breakdown of CH2NH2 already adsorbed on molybdenum (110) into CH2* and NH2* by r2SCAN+rVV10//rev-vdW-DF2 (remark: not checked against measurements) -> reaction energy for separately adsorbed reactants and products -1.02 eV
OH-terminated α-cristobalite SiO2(101) with 4.9 single Si-OH groups per nm², band of the Si-O stretch of OH bonded to Si (mixed with the motion of the slab's own bonds; one mode per cell) at the reacting site after the step Mo(CO)6 → Mo(CO)5* + CO, 1.6 nm² cell by DFT-PBEsol (remark: such values missed their lab check in r2SCAN+rVV10; the product may have lower forms) -> harmonic normal-mode frequency 947 cm⁻¹
SnMo6S8 Chevrel phase, r2SCAN structure by LAK -> a-axis ρ₀λ figure of merit in the constant-mean-free-path approximation 37.5 ×10⁻¹⁶ Ω m², ρ₀λ product along c (constant mean free path approximation) 25.8 ×10⁻¹⁶ Ω m², ρλ (constant λ, from direction-averaged σ) 32.6 ×10⁻¹⁶ Ω m²
slab model of the antipolar orthorhombic Pbca HfO2 (210) surface (free-standing, 5 cation layers), indexed on a 10.0 × 5.2 × 5.0 Å cell, bare by one-shot HSE06 on r2SCAN+rVV10 orbitals and geometries (remark: this method missed its lab check; the k-mesh can miss a band edge) -> ionization energy (IE) from the bulk VBM to the higher of the two faces' vacuum levels 7.25 eV, IP (bulk VBM, lower-vacuum-level side) 7.16 eV
coherently strained Re on Zr(0001) by rev-vdW-DF2 (remark: the same calculation in r2SCAN+rVV10 missed its lab check on wetting) -> energy change per atom on transferring metal from its unstrained bulk to monolayer 1 (negative when it wets) 1.32 eV, ΔE per atom for adding monolayer 2 from unstrained bulk metal 0.72 eV, ΔE per atom for adding monolayer 3 from unstrained bulk metal 0.83 eV, formation energy of the first monolayer per unit area, from the bulk metal and the bare substrate 2.37 J/m², monolayer binding energy per adatom, relative to atoms in vacuum, for the first ML (> 0 if bound) 6.76 eV, energy per atom to bury the first monolayer beneath the top substrate layer -0.95 eV
bare NiSi(010), in the setting Pnma, whose b is the shortest axis, Cl atom (bonded to Hf, and to Ni of the surface; one of 2 alike) of intact adsorbed HfCl4, coverage 0.89 per nm² by r2SCAN+rVV10 (remark: the thin slab distorts; the surface is metastable, as it has a lower form) -> Cl–Hf bond length 2.46 Å, Cl(adsorbate)-Ni(surface) bond distance 2.34 Å, height relative to the topmost heavy atom of the surface before adsorption 2.6 Å
gaseous GaH2, name: gallium dihydride by ωB97X-D3(BJ) -> vibrational zero-point energy 0.279 eV
substitutional Ga at the Mo site 4.6 Å below the Si-terminated (10-11) surface of hexagonal MoSi2 by r2SCAN+rVV10 on rescaled rev-vdW-DF2 geometries (remark: the same calculation in rev-vdW-DF2 missed its lab check on pure metals) -> reaction energy of Ga-for-Mo substitution by GaH3 gas, with 3/2 H2(g) and solid Mo as by-products 2.63 eV
gas-phase dissociation GaMe2(OH2) → GaMe(OH2) + CH3 by ωB97M-V//ωB97X-D3(BJ) (remark: not checked against measurements) -> BDE(0 K) 1.46 eV
polar Pca2₁ phase of ZrO2 with 6.25 cat.% La and compensating vacancies on 1.56% of O sites, the La filling adjacent cation planes perpendicular to b in turn, stress-free, Zr30La2O63 cell, uniform polarization reversal through the tetragonal structure by DFT-r2SCAN (remark: the same calculation in r2SCAN+rVV10 missed its lab check; real films switch at far lower fields) -> E_c,int from the path's maximum slope, forward direction 15.9 MV/cm, intrinsic coercive field for backward switching, from the steepest slope of the energy path 9.2 MV/cm
the aqueous cleavage of the Si-O bond of Si(OSiH3)F2-OSiH3 (a cluster model of SiO2) by water (helped by HF), 3 further explicit waters, etchant at 1 mol/L, associative path by ωB97M-V/SMD//B3LYP-D4 (remark: this method missed its lab check; the change with temperature is unreliable) -> overall free-energy barrier ΔG‡ (80 °C, largest climb from the reactants or any earlier minimum) 70.5 kJ mol⁻¹, log10(k_Eyring/s⁻¹) per bond at 80 °C with 1 mol/L etchant 2.4
pyridine adsorbed on Si(100)-(2×1), with one H on each dimer atom, coverage 0.85 per nm², intact by RPA+rSE@PBEsol//r2SCAN+rVV10 (remark: not checked against measurements) -> binding energy to the surface (negative if bound) -0.31 eV
adsorbed CCHCHCCHC on the Si termination of C49-TiSi2(021) (indexed with a < c < b) by rev-vdW-DF2 -> shortest interfacial C–Si bond, adsorbate C to surface Si 1.84 Å, shortest interfacial C–Ti bond, adsorbate C to surface Ti 2.19 Å, max. C-C bond length (adsorbate) 1.46 Å, maximum C-H bond length within the adsorbate 1.10 Å
the gas-phase reaction [Sr(OtBu)2]2 → 2 Sr(OtBu)2 by a collision-limit estimate on ωB97M-V//PBE0-D3(BJ) (remark: not checked against measurements) -> log10(k∞,max/s⁻¹) at 200 °C -7.1, log10(k∞,max/s⁻¹) at 300 °C -2.0, log10(k∞,max/s⁻¹) at 400 °C 1.6
O2 adsorbed on hydroxylated wurtzite ZnO(10-10), with 3.0 terminal OH, 3.0 bridging OH and 3.0 H2O per nm², coverage 0.75 per nm², intact by r2SCAN+rVV10 -> surface deformation energy 0.00 eV, molecular deformation energy on adsorption 0.00 eV, interaction energy between the distorted adsorbate and distorted surface -0.19 eV, non-local dispersion part of the adsorption energy -0.11 eV, zero-point energy change upon adsorption (ΔZPE) 0.02 eV, highest harmonic wavenumber of the adsorbate 1618 cm⁻¹
gaseous PbS2, name: lead disulfide by ωB97M-V//ωB97X-D3(BJ) -> energy change on structural relaxation of the cation after vertical ionization -0.11 eV, energy change of the anion on relaxation from the neutral geometry -1.31 eV
the reaction cyclo[C(CH(CH)(CH2))CCHC(CH3)(O)CCH]* → CH3C(O)CCHC(CCH)CH(CH)CH2* on Ru(10-15) by RPBE//rev-vdW-DF2 (remark: not checked against measurements) -> reaction energy for separately adsorbed reactants and products -0.72 eV
rutile GeO2 (space group P42/mnm), Mo on Ge's site, charge +2, atom: O with 1 Mo at 1.85 Å and 2 Ge at 1.94 to 2.04 Å, 1.8 Å from the defect by r2SCAN ΔSCF (remark: such values missed their lab check) -> O 1s initial-state CLS vs. defect-free bulk 1.79 eV
polar Pca2₁ Hf0.5Zr0.5O2 containing Er on 12.5% of cation sites together with compensating O-site vacancies on 3.12% of O sites, stress-free, one quasi-random Hf14Zr14Er4O62 cell, single domain, axis 1 the long one and 3 along the polarization as counted from fluorite by r2SCAN+rVV10 (remark: not checked against measurements) -> e31 0.06 C/m², e32 -1.14 C/m², e15 0.23 C/m², e24 0.75 C/m²
monoclinic P21/c HfO2 with 3.12% cation-site Ba doping and 1.56% of O sites vacant for charge compensation, clamped to the polar phase's (111) plane at +3% biaxial strain, in its own lowest orientation, one quasi-random Hf31BaO63 cell by r2SCAN+rVV10 -> density ρ 10.222 g/cm^3, effective polar-mode frequency 329 cm⁻¹
amorphous In-Zn oxide (In:Zn = 1:3), In atom (with a share of the trapped electrons; neighbours O at 2.10, 2.10, 2.11 and 2.11 Å; nearest metal Zn at 2.95 Å; 2.48 Å from the defect) at an O vacancy (charge 0; the missing O was bonded to 2 In and 2 Zn; nearest metals In at 1.7 Å, Zn at 2.3 Å, In at 2.5 Å, Zn at 2.6 Å and Zn at 3.1 Å) by HSE06 ΔSCF on r2SCAN geometries (remark: not checked against measurements; a learned potential made the glass; it may ionize in a larger cell; includes a lasting rearrangement of the glass) -> In 3d core-level binding energy shift relative to the In average in the defect-free film 0.10 eV
the reaction CHCCHC* → CCHC* + CH* on Ni(111) by rev-vdW-DF2 -> breaking C–C bond length in the transition state 1.93 Å, magnitude of the imaginary frequency at the transition state in the rigid-slab approximation 459 cm⁻¹, total net Bader charge of the adsorbed species in the TS geometry -1.08 e, ΔE_ZPE‡ for the forward reaction -0.06 eV
normal O site near the interface of an amorphous HfO2 film on amorphous In3GaZn2O8, 6.6 Å into the amorphous In3GaZn2O8 from interface 2, total charge +1, reaction: O-H → H on another O, sought towards the channel's middle by DFT-HSE06 (remark: one path at one site in one model; may include a change elsewhere in the stack; not checked against measurements) -> activation barrier in the forward direction 1.47 eV, reverse activation energy 1.51 eV, reaction energy ΔE_r (E_FS − E_IS) -0.04 eV
2H-WSe2 (P63/mmc) with As on 1% of the Se sites (3.2×10²⁰ cm⁻³), bulk layered crystal, periodic array of neutral dopants, at the undoped r2SCAN+rVV10 lattice, no spin-orbit coupling by LAK on r2SCAN+rVV10 geometries (remark: not checked against measurements; the sampled k-points may miss some valleys) -> hole Fermi energy measured down from the top of the valence band 0.185 eV, distance of the Fermi level below the bottom of the conduction band 1.354 eV
amorphous InGaZnO4 of low density (5.24 g/cm³), O atom (of a hydroxyl; neighbours In at 2.20 Å (which has 6 O), In at 2.22 Å (6 O), In at 2.22 Å (6 O); H at 0.982 Å; 0.98 Å from the defect) at interstitial H (charge +1; as a hydroxyl; nearest metals Zn at 2.4 Å, Zn at 2.4 Å, In at 2.7 Å, In at 2.7 Å and In at 2.7 Å) by DFT-r2SCAN (remark: such values missed their lab check; a learned potential made the glass) -> C_Q(¹⁷O) -5.74 MHz, electric field gradient asymmetry parameter 0.41
bare ruthenium(0001) versus amorphous SiO2, OH coverage 4.1 nm⁻², initial uptake of (2,4-dimethylpentadienyl)(ethylcyclopentadienyl)ruthenium after the inhibitor acetylacetone (enol) (100 Pa; a full layer wherever it stays), precursor at 10 Pa by transition-state theory on optB88-vdW//r2SCAN+rVV10 (no better than guessing on published processes) (remark: r2SCAN+rVV10 missed its lab check on sticking probabilities; first steps on ideal surfaces, not a film's selectivity; one patch of a glass that a learned potential made; the slab has a lower form; this approach missed its lab check on selectivity; uptake on Ru(0001) may be too high; uptake on SiO2 is rough) -> log10 of the relative uptake rate on Ru(0001) versus SiO2 at 250 °C -4.5, log10 of the relative uptake rate on Ru(0001) versus SiO2 at 350 °C -4.7
hexagonal close-packed Mg by RPBE -> lattice parameter a 3.2295 Å, lattice constant c 5.2454 Å [measured: a = 3.21, c = 5.21 Å (cph)]
gas-phase reaction H2O + SiH(NH2)3 → H2 + Si(OH)(NH2)3, second reactant: a molecular model of a hydride on nitride; surface modeled: silicon nitride by PW6B95-D3(BJ)//ωB97X-D3(BJ) (remark: not checked against measurements) -> ΔH_rxn at 298 K -107.2 kJ mol⁻¹
bare Ir(111) slab, C atom (bonded to 3 H and N; one of 8 alike) of intact adsorbed Hf(NMe2)4, coverage 0.98 per nm² by PBEsol ΔSCF on r2SCAN+rVV10 geometries (remark: not checked against measurements) -> work-function-corrected C 1s BE shift (adsorbate-free surface Φ added) relative to C bonded to 3 H and N in gas-phase TDMAHf -0.59 eV
reaction [Fe(NH3)3(H2O)3]³⁺ ⇌ [Fe(NH3)3(OH)(H2O)2]²⁺ + H⁺ in aqueous solution by ωB97M-V/C-PCM//B3LYP-D4 with no outer waters and a literature proton hydration energy (remark: the same calculation in ωB97M-V/SMD missed its lab check) -> acid ionization constant (pK_a) at 25 °C -10.0
a-Ta2O5 (4.7 OH/nm²), reaction [C4H9S]* + HfCl4 → Cl* + [C4H9S]HfCl3* at a full inhibitor layer of butanethiol (bound by BuSH + OH* → C4H9S* + H2O; 3.1 per nm²), less one molecule per cell,, 1.27 nm² cell by optB88-vdW//r2SCAN+rVV10 (remark: not checked against measurements; one patch of a glass that a learned potential made; the slab has a lower form) -> reaction energy with the products still adsorbed, referenced to the separated reactants -1.80 eV, reaction energy between isolated reactants and isolated products 0.53 eV
reactant complex of the gas-phase protolysis Cu(iPr-amd) + HI → CuI + HiPr-amd, singlet; HiPr-amd: N,N'-diisopropylacetamidine, iPr-amd: N,N'-diisopropylacetamidinate by ωB97M-V//ωB97X-D3(BJ) (remark: not checked against measurements) -> 298 K enthalpy referenced to the isolated reactants -86.0 kJ mol⁻¹